Calculated properties

MgCdZnO3 (P-3m1), -3% uniaxial strain along [0001]
functional: r²SCAN-L
elastic strain energy: 7.164 meV per atom
uniaxial stress σ (positive in tension): -6.677 GPa

double perovskite Sr2AlNbO6, +2% biaxial strain in the (001) plane, other dimensions held
functional: DFT (r2SCAN)
elastic strain energy: 11.46 meV per atom
mean biaxial stress (tension positive): 7.754 GPa

ordered InTe0.5S0.5 (Pmn21), +1% uniaxial strain along [001]
functional: DFT-LDA
remark: doubtful: it relaxed to a cell whose proportions differ from the given one's by over 8%
elastic strain energy: 0.668 meV per atom
uniaxial stress σ (positive in tension): 0.789 GPa

LaInO3 (P63/mmc), -1% uniaxial strain along [11-20]
functional: r²SCAN+SOC
elastic strain energy: 0.669 meV per atom
uniaxial stress σ (positive in tension): -1.364 GPa

rock-salt HfN (Fm-3m), +5.4% shear strain between [110] and [001]
functional: SG4
remark: doubtful
elastic strain energy: 11.80 meV per atom

Ag2TeI4 (I4/m), -0.8% biaxial strain in the (100) plane
functional: DFT (r2SCAN)
elastic strain energy: 0.432 meV per atom
mean biaxial stress (tension positive): -0.235 GPa

alpha-quartz SiO2 (P3221), +1% uniaxial strain along [0001]
functional: DFT-LDA
elastic strain energy: 0.193 meV per atom
uniaxial stress σ (positive in tension): 0.992 GPa

Co2AlGe2 (P-3m1), -2% biaxial strain in the (0001) plane
functional: PET-OMat-S (machine-learned potential)
elastic strain energy: 8.695 meV per atom
mean biaxial stress (tension positive): -5.252 GPa